## formation of SiH₂F(GeH₃) and H₂ from HF and SiH₃(GeH₃) in aqueous solution, un-ionized molecules at 1 M in pure water, without explicit solvation
ωB97M-V/C-PCM//B3LYP-D4 results
remark: checked against only a few measurements
Gibbs energy of reaction at 25 °C: -85.2 kJ/mol

## Si₃N₄/Al₀.₂₅Ga₀.₇₅N (polar faces), Si atom (bonded to 4 N at 1.67 to 1.90 Å; 3.3 Å from the defect's centre; 0.4 Å into the amorphous Si3N4 from the interface at the N face (000-1) of Al0.25Ga0.75N) at an N vacancy (charge +1; 1.4 Å into the amorphous Si3N4 from the interface at the N face (000-1) of Al0.25Ga0.75N) in a stack
r2SCAN ΔSCF on HSE06 geometries results
remark: atoms' shifts narrowly missed their lab check; one small model of the interface; atoms move off their sites; the frozen core made Si's shifts 12% too large in test molecules
core-level Si 2p binding-energy shift (relative to the same atom without the defect): 0.10 eV

## gaseous Co(allyl)(CO), name: (allyl)(carbonyl)cobalt
ωB97M-V//ωB97X-D3(BJ) results
ground-state spin multiplicity: 3

## reaction C₂H₅Br(g) + e⁻ → CH₂Br⁻(g) + CH₃(g), parent molecule: bromoethane
B2GP-PLYP-D3(BJ)//ωB97X-D3(BJ) results
remark: not checked against measurements
thermochemical threshold energy at 0 K: 2.94 eV

## neutral loss of CO on electron ionization of gaseous Fe(CO)₃(OH₂) (products: Fe(CO)₂(OH₂)⁺ + CO + 2 e⁻)
ωB97M-V//ωB97X-D3(BJ) results
remark: not checked against measurements
thermochemical threshold energy at 0 K: 7.05 eV

## initially clean Ge(100)-p(2×2) with buckled dimers after adsorption of 6.3 HBr molecules per nm², reaction HBr(g) → HBr(surface, split or whole), in-plane supercell area: 1.28 nm2
r2SCAN+rVV10 results
remark: this method missed its lab check on metals; a rebuilt layer, which a real surface needn't reach
mean reaction energy (from zero up to this coverage): -1.40 eV
mean reaction energy (from 4.7 per nm² up to this coverage): -0.58 eV

## reaction Mo((CH3)3CN)2(N(CH3)2)2(g) → Mo(s) + (CH3)3CNH2(g) + CH3C(CH2)CH3(g) + 2 CH3NCH2(g) + 1/2 H2(g) + 1/2 N2(g)
ωB97M-V with measured sublimation enthalpies results
remark: this method missed its lab check
reaction enthalpy at 298 K: 0.44 eV

## amorphous InGaZnO_x (In/Ga/Zn molar ratio 5/1/3), O atom (bonded to 2 In, 1 Ga and 1 Zn at 2.02 to 2.40 Å), defect-free, melt-quenched sample 4
HSE06 on r2SCAN geometries results
remark: such values missed their lab check; a learned potential made the glass
quadrupole coupling C_Q of ¹⁷O: 4.94 MHz

## ferroelectric lithium tantalate (R3c), Ruᵢ center, μ_i = μ_i(pure element) for every species
HSE06 hybrid DFT results
remark: a lower state may be missing; an unsure finite-size correction; a hybrid suits this metal reservoir poorly; not checked against measurements
formation energy with Fermi level at valence band top (charge +5): -10.87 eV

## α-cristobalite SiO₂(101) with 4.9 Q3 silanols (single Si-OH) per nm², reaction O-TaCl4* + GeH4 → O-TaHCl3* + GeH3Cl (ligand swap with a co-reactant; following O-H* + TaCl5 → O-TaCl4* + HCl; the grafted Ta is bonded to one O and one OH of the surface), 1.63 nm² simulation cell
r2SCAN+rVV10 results
remark: not checked against measurements
activation barrier (from the adsorbed state): 1.12 eV
transition-state energy (relative to the separated reactants): 0.85 eV
reverse barrier (from the adsorbed products): 0.35 eV
overall barrier (largest rise from any state to a later one, desorption included): 1.24 eV

## a Si vacancy near the interface of SiO2 on Si0.75Ge0.25(001) strained to Si, 8.9 Å into the Si0.75Ge0.25 from interface 2, at a site bonded to 1 Ge + 3 Si
r2SCAN meta-GGA results
remark: one site in one model; a nearby site is lower; a lower state of another sort isn't counted; not converged with the cell's size; the same calculation in HSE06 missed its lab check
transition level above valence band of Si0.75Ge0.25 (0/-1): 0.21 eV
transition level above valence band of Si0.75Ge0.25 (-1/-2): 0.38 eV

## reaction Hdmap* → dmap* + H* on Al/Ni-terminated NiAl(110), Hdmap: 1-dimethylamino-2-propanol, dmap: 1-dimethylamino-2-propoxide
harmonic transition-state theory on rev-vdW-DF2 results
remark: this method missed its lab check on barriers
log10 of the forward rate constant in s⁻¹ (200 °C): 10.1
log10 of the forward rate constant in s⁻¹ (300 °C): 10.4
log10 of the forward rate constant in s⁻¹ (400 °C): 10.7
log10 of the backward rate constant in s⁻¹ (300 °C, per site at unit coverages): 3.9
log10 of the reaction probability per collision from the gas (300 °C): 0.0

## interstitial metal atom, In, in organosilicate low-k dielectric (SiCOH) with [CH3]/[Si] = 2/3, q = +1, average of the lowest-energy sites of the cells
r2SCAN meta-GGA results
remark: this method missed its lab check; the glass is a bond-switching model
distance from In to its nearest atom: 2.67 Å

## polar orthorhombic (Pca21) Hf0.5Zr0.5O2 with Mo on 12.5% of the cation sites and compensating vacancies on 6.25% of the cation sites, stress-free, one quasi-random Zr14Hf12Mo4O64 cell, uniform polarization reversal with oxygen crossing the cation planes, through Pbcm
r2SCAN+rVV10 results
mean travel of the anions relative to the cations: 0.867 Å
effective charge of an anion over its travel: -2.06 e

## SiO2 on Si(001) under 1.5% biaxial tension, Si atom (bonded to 1 O at 1.66 Å and 2 Si at 2.30 to 2.34 Å; 1.4 Å from the defect's centre; 0.9 Å into the Si from the interface) at an O vacancy (charge 0; 0.3 Å into the Si from the interface) in a stack
r2SCAN ΔSCF on HSE06 geometries results
remark: atoms' shifts narrowly missed their lab check; one small model of the interface; the frozen core made Si's shifts 12% too large in test molecules
core-level Si 2p binding-energy shift (relative to the mean line inside the Si without the defect): 0.86 eV

## CCHCHCCHC(ads) on O-precovered Rh(111) with an O areal density of 6.0 × 10^14 cm⁻², periodic surface cell of 1.01 square nanometres
optB88-vdW//rev-vdW-DF2 results
remark: the same calculation in rev-vdW-DF2 missed its lab check on clean surfaces
formation energy (against CH4(g) and H2(g)): 7.42 eV
change in adsorption energy from the clean surface (positive if weaker): 1.05 eV

## wurtzite Al₀.₇₅Sc₀.₂₅N with Be on 18.8% of the cation sites and compensating vacancies on 6.25% of the N sites, σ = 0, single SQS configuration, Al₂₇Sc₁₂Be₉N₄₅
r2SCAN+rVV10 results
effective coordination number of Al: 3.8
mean bond length of Al: 1.890 Å
effective coordination number of Be: 2.9
mean bond length of Be: 1.691 Å
effective coordination number of Sc: 4.1
mean bond length of Sc: 2.091 Å

## flake-C10 adsorbed on Ru(10-15), flake-C10: two fused rings of six bare carbon atoms
RPBE//rev-vdW-DF2 results
remark: the same calculation in rev-vdW-DF2 missed its lab check
formation energy (against CH4(g) and H2(g)): 18.30 eV

## diamond (carbon), Cᵢ–Cᵢ center, charge +1, C2h symmetry, local vibrational mode: the highest of 5 found about its light atoms, shared by the defect's C and C
r2SCAN meta-GGA results
remark: the defect has a further local mode, which wasn't calculated
share of the mode's kinetic energy (on one of the defect's two C): 0.31
share of the mode's kinetic energy (on the other of the defect's two C): 0.31
share of the mode's kinetic energy (on a C 1.33 Å from the defect's C, the highest in share of 4 such): 0.09
share of the mode's kinetic energy (on a C 1.33 Å from the defect's C, the 2nd highest in share of 4 such): 0.09
share of the mode's kinetic energy (on a C 1.33 Å from the defect's C, the 3rd highest in share of 4 such): 0.09
share of the mode's kinetic energy (on a C 1.33 Å from the defect's C, the 4th highest in share of 4 such): 0.09

## water attack on the SiN_x model cluster Si(OH)₃-NH₂ in the aqueous phase with rupture of the Si–N bond, model with 6 extra explicit waters, reacting associatively in pure water
ωB97M-V/SMD//B3LYP-D4 results
remark: this method missed its lab check; ωB97M-V's Si-N barriers are far below those from measured etch rates
gas-phase electronic part of the Gibbs energy barrier at 25 °C: -24.0 kJ/mol
continuum solvation part of the Gibbs energy barrier at 25 °C: 5.7 kJ/mol
zero-point part of the Gibbs energy barrier at 25 °C: 15.1 kJ/mol
thermal enthalpy part of the Gibbs energy barrier at 25 °C: -6.4 kJ/mol
entropic (-TΔS) part of the Gibbs energy barrier at 25 °C: 59.3 kJ/mol

## amorphous HfO₂ with 6.7 OH per 100 Å² of surface, reaction [C4H9S]* + HfCp2Me2 → Me* + [C4H9S]Hf(C5H5)2Me (HfCp2Me2 = bis(cyclopentadienyl)dimethylhafnium) at a full inhibitor layer of butanethiol (bound by BuSH + OH* → C4H9S* + H2O; 3.3 per nm²), 1.19 nm² periodic slab model
ωB97M-V//r2SCAN+rVV10 results
remark: not checked against measurements; one patch of a glass that a learned potential made; the separated products may be too high
reaction energy (from the separated reactants to the separated products): 0.36 eV

## H interstitial in amorphous Ga-Zn-O (Ga:Zn = 1:5), average over samples
HISS results
remark: a learned potential made the glass; not checked against measurements; some of its traps are shallow in r2SCAN, and may ionise in a larger cell
transition level below conduction band (+1/-1, between each charge's most stable site): -0.20 eV

## SiH₃N(CH₃)₂ + SiHCl₃ → CH₃N(CH₃)SiH₂SiCl₃ + H₂ (silylation, gas phase)
transition-state theory with Eckart tunneling on PBE0-D3(BJ)//ωB97X-D3(BJ) results
remark: not checked against measurements
log10 of the rate constant in cm³ molecule⁻¹ s⁻¹ (100 °C, high-pressure limit): -41.0
log10 of the rate constant in cm³ molecule⁻¹ s⁻¹ (200 °C, high-pressure limit): -35.7
log10 of the rate constant in cm³ molecule⁻¹ s⁻¹ (300 °C, high-pressure limit): -32.1
log10 of the rate constant in cm³ molecule⁻¹ s⁻¹ (400 °C, high-pressure limit): -29.6

## clean RuAl(110) surface, C atom (in CF; bonded to F, and to 2 Ru of the surface) of reacted CF2 (split into CF (on Ru) and F (on Al)), θ = 1.00 nm⁻²
r2SCAN ΔSCF on r2SCAN+rVV10 geometries results
remark: its lab check passed, but had no case like this; other products may be lower
core-level C 1s binding energy (from the Fermi level, calibrated to one measured line): 285.46 eV

## rutile TiO₂ with 2 Ti replaced by La and 1 oxygen vacancy in a supercell of 8 formula units, 0% biaxially strained (110) film, most favorable arrangement found, P1 structure, a ≤ b in the ideal rutile setting
r2SCAN+rVV10 results
remark: not checked against measurements; the rutile cell is partly reconstructed; for one orientation of the dopants
lattice constant a: 5.003 Å
lattice constant b: 5.064 Å
lattice constant c: 3.116 Å
volume per formula unit: 38.43 Å³
largest deviation of a cell angle from 90°: 11.9 degrees

## H interstitial in 1:4:1 (In:Ga:Zn) amorphous In-Ga-Zn oxide, model 1 (174 atoms/cell), Fermi level at E_C, reservoir ½H₂
DD-PBE0 results
remark: a learned potential made the glass; not checked against measurements
formation energy at the most stable site (charge +1): -0.18 eV
formation energy at the most stable site (charge -1, counting only the hydride at -1): -0.57 eV

## bare Ta(110), ordered monolayer of the thiol C4H10S (R-SH → RS* + ½ H2, R = butyl), 3.72 molecules per nm², 2 per cell
rev-vdW-DF2 results
remark: this kind of calculation missed its lab check
monolayer thickness (from the uncoated surface's top atom to the molecules', not counting H): 5.9 Å

## beta-silicon nitride (P6₃/m), Mg_Si–Hᵢ center, charge -1, C1 symmetry, local vibrational mode: the highest of 3 found about its light atoms, mainly a stretch of N-H
PBEsol at r2SCAN's lattice results
remark: further local modes may be missing; rough, as the stretch pulls hard on its neighbours
harmonic wavenumber: 2739 cm-1

## beta-gallium(III) oxide, W_Ga center, Ga sublattice position coordinated by 6 O atoms, mean separation 2.00 Å, total spin magnetization 0 μB (charge state +3), 1 μB (charge state +2)
HISS results
remark: the host also self-traps holes; such values missed their lab check
vertical emission energy if radiative (hole capture at charge +2): 1.16 eV
vertical photoionization energy (hole release from charge +3): 3.64 eV

## the gas-phase dissociative electron attachment e⁻ + CrBr2 → CrBr + Br⁻
B2GP-PLYP-D3(BJ)//ωB97X-D3(BJ) results
remark: not checked against measurements
thermochemical threshold energy at 0 K: -0.13 eV

## O vacancy with added H near the amorphous Al₂O₃/amorphous InGaZn₄O₇ interface, in the amorphous Al₂O₃, 1.9 Å away from interface 1
r2SCAN meta-GGA results
remark: one site in one model; a lower structure may be missing; the passivant doesn't stay bonded at the defect; not checked against measurements
binding energy (positive if bound) relative to interstitial H 4.5 Å into the amorphous Al2O3 (Fermi level at the VBM of amorphous InGaZn4O7): -0.46 eV
binding energy (positive if bound) relative to interstitial H 4.5 Å into the amorphous Al2O3 (Fermi level at mid-gap of amorphous InGaZn4O7): -0.46 eV
binding energy (positive if bound) relative to interstitial H 4.5 Å into the amorphous Al2O3 (Fermi level at the CBM of amorphous InGaZn4O7): -0.46 eV

## bare Cu(111) slab, reaction RuO4 → RuO3* + O* at a full inhibitor layer of diethyl sulfide (bound by Et2S → C4H9S* + ½ H2; 2.7 per nm²), less one molecule per cell,, 1.48 nm² supercell, gas pressure 10 Pa
transition-state theory on r2SCAN+rVV10 results
remark: not checked against measurements; with estimated vibrations
Arrhenius activation energy of the reaction from the adsorbed state (250 °C): 0.86 eV
log10 of the prefactor of the reaction from the adsorbed state in s⁻¹ (250 °C): 13.2
log10 of the rate constant of the reaction from the adsorbed state in s⁻¹ (250 °C): 4.9
log10 of the reverse rate constant in s⁻¹ (250 °C): 10.0
log10 of the forward rate per site in s⁻¹, ignoring the reverse reaction (250 °C): 4.2